First-principles data

According to r2SCAN meta-GGA, Nb16N17 (Pmm2) has a shear elastic modulus of 214 GPa and a tensile modulus of 529 GPa.
According to r2SCAN meta-GGA, WOs5Al7 (I4mm) has a volume per atom of 13.9 Å^3/atom.
According to r2SCAN meta-GGA, the (102) surface of Ni13Pd4PtIn6N4 (P4/mmm) (no spin) has an E_surf of 1.47 J m⁻².
According to r2SCAN+U (on a learned potential's structures, which DFT didn't relax again where its forces were small, with any size correction from that potential's own relaxations), Ba2BiCoO6 (I4/mmm) (ion: O, by: vacancy, directions: 3) has an activation barrier for oxygen vacancy migration in three dimensions of 0.89 eV.
According to r2SCAN meta-GGA, AgScInO3(OH) (P21/m) has a volume per atom of 12.5 Å^3/atom.
According to r2SCAN meta-GGA, KSr2Ni2Ir4Ge2Si2As2 (I4/mmm) has an area-averaged γ of the equilibrium crystal shape (ECS) of 0.68 J m⁻², a proportion of the equilibrium particle surface occupied by the dominant facet type of 59 %, a flatness of the Wulff construction of 3.23, an equilibrium crystal shape (ECS) elongation of 1, a sphericity of the Wulff shape of 0.73 and an energy of formation of a 5 nm nanocrystal of -0.536 eV per atom.
According to MS2, PrNiB (P4/nmm) has an enthalpy of formation of -0.28 eV per atom.
At the r2SCAN meta-GGA level, RhIrB2(001) surface (C2/m) shows a ΔE_ads of undissociated H2O at the r²SCAN level of -0.57 eV.
According to r2SCAN+rVV10, RbInSb (C2/m) has an enthalpy of formation of -0.51 eV per atom.
At the r2SCAN meta-GGA level, Zr3Ta6PbSnC7 (P3m1) (face: (1 0 6)) shows an area fraction of {106} facets in the Wulff shape of 29 %.
At the r2SCAN meta-GGA level, TlAgCd2Se2S2 (Fmm2) shows a r2SCAN electronic dielectric constant of 8.80.
At the RPBE level, ScTaN(001) surface (P4/nmm) (slab: large) shows a RPBE adsorption energy of O of 1.17 eV.